DFT results

| compound | symmetry | system | method | remark | result |
|---|---|---|---|---|---|
| LiScSe₂ | P3m1 | - | r2SCAN+rVV10 | - | net magnetic moment μ 0.00 μB/atom |
| MgCdO₂ | Fd3̄m | - | DFT-r2SCAN | - | DOS effective mass of electrons m_de 0.25 mₑ; m*_e along the lightest axis 0.26 mₑ; maximum directional electron effective mass 0.26 mₑ; CB to CB+1 separation ΔE at the CBM k-point 3.48 eV; DOS effective mass m_d* for holes 6.57 mₑ; hole effective mass in the lightest direction 2.18 mₑ |
| LiCaF₃ | Pm3̄m | - | DFT-PBEsol | - | net magnetic moment μ 0.00 μB/atom |
| β-hafnium oxide phosphate | - | - | DFT-HSE06 | - | ε_inf 3.02; lowest optical phonon frequency ω_opt(Γ) 60 cm-1; frequency of the highest optical mode at the Γ point (LO–TO splitting included) 1317 cm-1 |
| Cs2MgCl4 | Pnma | - | r2SCAN+rVV10 | - | calculated density 3.08 g cm⁻³; energy above the lowest-energy combination of other phases 30 meV atom⁻¹; crystal binding energy relative to isolated atoms 3.55 eV atom⁻¹ |
| alpha-niobium oxyphosphate | - | - | r2SCAN+rVV10 | - | pressure coefficient of the mean refractive index 9.80 10⁻³ per GPa; largest stress-optical coefficient 8.91 per TPa; maximum M_2 (longitudinal acoustic mode) 24.3 10⁻¹⁵ s³/kg; largest Brillouin scattering figure of merit n⁷p²/ρv 448.2 10⁻⁹ m² s/kg |
| TiPd₃ | P6₃/mmc | - | r2SCAN, for the best-conducting or the mean polarisation | above a zero of ε1 at 0.49 eV that is too damped to count | lowest plasmon energy for the most conductive or the average polarisation 9.51 eV |
| Rh₂Te₃ | P3̄1m | - | DFT-r2SCAN | the magnetic order is undecided | largest atomic magnetic moment 0.14 μB; magnetisation μ_0M 0.02 T; magnitude of the spin polarisation of the Fermi-level density of states 23 %; magnetic energy difference ΔE = E_other − E_FM (lowest-energy other order) 1.3 meV per magnetic atom |
| LiGdReH₆ | F4̄3m | element: H | a learned potential, harmonic, on a structure that the potential relaxed and DFT didn't | - | frequency of the softest zone-centre optic mode with a machine-learning interatomic potential (negative when imaginary) 133 cm-1; MLIP highest zone-center phonon frequency without the non-analytical correction 1932 cm-1; lowest phonon frequency at cell-doubling wavevectors from a machine-learning potential (negative if imaginary) 60 cm-1; largest imaginary phonon frequency from a machine-learning potential (given as negative, 0 if none) 0 cm-1; MLIP maximum phonon frequency 1932 cm-1; first moment of the normalised phonon DOS from a machine-learned potential 713 cm-1 |
| La₄Pt₃ | I4̄3d | - | PBEsol, quasi-harmonic to first order | - | direction-averaged linear CTE at 300 K from PBEsol 12.5 ×10⁻⁶ K⁻¹; linear thermal expansivity α averaged from 300 K to 1000 K using the PBEsol functional 12.6 ×10⁻⁶ K⁻¹; GGA-PBEsol mean Grüneisen coefficient at 300 K 1.58; α_V B_T (300 K, PBEsol) 2.54 MPa/K |
| CsSrPSe₂S₂ | Pnma | - | r2SCAN+rVV10 | - | calculated density 3.77 g cm⁻³; crystal binding energy relative to isolated atoms 3.86 eV atom⁻¹ |
| Tl₃Ag₂Te₆ | I4/mmm | - | r2SCAN+rVV10, from the optical spectrum | - | Drude plasma energy ħω_p 5.56 eV |